Computed values

formula, system, functional, remark, "Al 2p3/2 BE (vs. E_vac of the adsorbate-free surface, one-point calibration to experiment) [eV]"
bare α-Al2O3 (0001) substrate, "surface Al atom (bonded to 3 O, and to Cl of the adsorbate; 0.4 Å above the adsorbate-free surface's top heavy atom) beside reacted Si2Cl6 (split into Cl5Si2 (on Al and O) and Cl (on Al)), adsorbed at a surface density of 0.73 × 10¹⁴ per cm²", r2SCAN ΔSCF on r2SCAN+rVV10 geometries, "its lab check passed, but had no case like this; its calibration, in a metal, may not carry over; other products may be lower", 79.32